Task: estimate the PET-OMat-S (machine-learned potential) result for Ta4V3C7 in R-3m.
Answer: E$_f$ -0.5 eV/atom

Task: estimate the SevenNet-l3i5 (machine-learned potential) result for Sr$_3$Ga$_3$Si$_2$SbO$_{14}$ in P321.
Answer: E$_f$ -2.5 eV/atom

Task: estimate the DFT (PBEsol) result for La$_3$GeS$_2$ in P-3m1.
Answer: E$_f$ -1.7 eV/atom

Task: estimate the MS-PBEl result for a freestanding sheet of NbBSe in R-3m (1 layer thick) (remark: doubtful: it includes the strain energy of another functional's geometry).
Answer: E$_f$ -0.8 eV/atom

Task: estimate the rMS-RPBEl result for Hg5S2Te3 in I-4m2 (remark: doubtful: it includes the strain energy of another functional's geometry).
Answer: E$_f$ -0.1 eV/atom

Q: What does DFT (PBEsol) give for SrAu$_2$Zn$_2$ in I4/mmm?
A: The E$_f$ is -0.5 eV/atom.

Q: What does DFT (PBEsol) give for TaWNb2Co6Al6 in I4mm?
A: The E$_f$ is -0.2 eV/atom.

Q: What does r2SCAN+rVV10 give for Y2Cu2O2SeS in Imma (remark: doubtful: it includes the strain energy of another functional's geometry)?
A: The E$_f$ is -2.3 eV/atom.

Task: estimate the r2SCAN+D3(BJ)-ATM result for Ag$_6$Al in C2/m.
Answer: E$_f$ 0.0 eV/atom

Q: What does r2SCAN+D3(BJ) give for BiSbOS$_2$ in Cm (remark: doubtful: it includes the strain energy of another functional's geometry)?
A: The E$_f$ is -0.8 eV/atom.

Q: What does TM give for Ca$_2$IrRhSi$_2$ in P2$_1$/m (remark: doubtful: it includes the strain energy of another functional's geometry)?
A: The E$_f$ is -0.8 eV/atom.

Task: estimate the DFT (r2SCAN) result for Nb$_5$Sn in Cmmm.
Answer: E$_f$ -0.1 eV/atom

Task: estimate the hybrid DFT (HSE06) result for SrPdAgAs$_2$ in P4/nmm (remark: doubtful: it includes the strain energy of another functional's geometry).
Answer: E$_f$ -0.7 eV/atom

Task: estimate the rSCAN result for Ca2CdAsSb in Cmc21 (remark: doubtful: it includes the strain energy of another functional's geometry).
Answer: E$_f$ -1.0 eV/atom

Q: What does rMS-RPBEl give for BaSrCdPBi in Cmc2$_1$ (remark: doubtful: it includes the strain energy of another functional's geometry)?
A: The E$_f$ is -0.9 eV/atom.

Q: What does PET-MAD-S 1.6 (machine-learned potential) give for B$_5$P$_2$AsBi$_2$ in P1?
A: The E$_f$ is 0.2 eV/atom.

Task: estimate the hybrid DFT (HSE06) result for MgCdSSe in P4/mmm.
Answer: E$_f$ -1.0 eV/atom

Q: What does r2SCAN+D3(BJ) give for ZrTe3 in P21/m?
A: The E$_f$ is -0.8 eV/atom.

Q: What does hybrid DFT (HSE06) give for Sc$_6$SbSe$_5$ in C2/m (remark: doubtful: it includes the strain energy of another functional's geometry)?
A: The E$_f$ is -1.6 eV/atom.

Q: What does PET-OMat-S (machine-learned potential) give for Y$_3$CBi in P4/mbm?
A: The E$_f$ is -0.6 eV/atom.

Q: What does DFT (LDA) give for rhombohedral Ga₂ZnPdSc₄ in R-3m (remark: doubtful: it includes the strain energy of another functional's geometry)?
A: The E$_f$ is -0.7 eV/atom.

Task: estimate the SOGGA result for CoPTe in Pbca.
Answer: E$_f$ -0.4 eV/atom

Q: What does DFT (r2SCAN) give for CaZn$_7$O$_8$ in P3m1?
A: The E$_f$ is -1.8 eV/atom.

Task: estimate the SevenNet-0 (machine-learned potential) result for Sr2CaMgCl8 in Immm.
Answer: E$_f$ -2.4 eV/atom